Computed values

diamond cubic Si, hydrogen at an interstitial site next to substitutional gold, charge +1, C1 symmetry, local vibrational mode: the highest of 2, mainly a stretch of Au-H; RPBE at r2SCAN's lattice; harmonic wavenumber (64-site cell, one k-point): 1421 cm-1
α-cristobalite SiO2(101) with 4.9 single silanols per nm², band of the bend of OH bonded to Mo (mixed with the bend of OH bonded to Si; one mode per cell) at the reacting site after the step O-MoCl4* + H2O → O-MoCl3(OH)* + HCl (earlier: MoCl5 binds at O-H and loses Cl as HCl), 1.6 nm² cell; GGA-PBEsol (remark: such values missed their lab check in r2SCAN+rVV10; the product may have lower forms); harmonic wavenumber: 1250 cm-1